formula  symmetry  system  method  remark  isotropic ⁶¹Ni hyperfine coupling a [MHz]
cubic Y2O3  Ia-3  Ni substituting for Y (Ni_Y), charge 0, spin 1/2, on the Y site with 6 O at a mean 2.28 Å, about Ci symmetry, nucleus: Ni with 4 O at 2.00 Å, part of the defect and with the most spin  PBEsol on HSE06 geometries  transition-metal guests' couplings missed their lab check; much of the isotropic part may be the PAW potential's error; the orbital term is left out, and may be large  4.33